Task: estimate the DFT-PBEsol result for interstitial B at the Σ5 (210)[001] symmetric tilt grain boundary in fcc Cu (one B atom per 0.14 nm² of boundary, pulled along its normal at 0 K with the lateral lattice held, 30-site bicrystal 3.6 Å across at its narrowest with boundaries 12 Å apart) (remark: not checked against measurements; too small to tell from the scatter between runs).
Answer: change in ideal tensile strength relative to the clean grain boundary 6.0 %

Task: estimate the DFT-r2SCAN result for Pb substituting for Al at the Σ9 (221)[1-10] symmetric tilt grain boundary in fcc Al (one Pb atom per 0.48 nm² of boundary, pulled along its normal at 0 K with the lateral lattice held, 80-site bicrystal 5.6 Å across at its narrowest with boundaries 14 Å apart) (remark: not checked against measurements; the boundary with Pb gave way in part first, so it may depend much on the loading steps).
Answer: change in ideal tensile strength relative to the clean grain boundary -41.5 %